Formula & Space group & Theory & Remark & Result \\
\hline
AgMnSi & F-43m & r²SCAN & without LO-TO splitting & highest Γ-point phonon frequency 234 1/cm \\
CsKF2 & P4/mmm & GW (G0W0 from PBE) & - & calculated band gap Eg 8.0 eV \\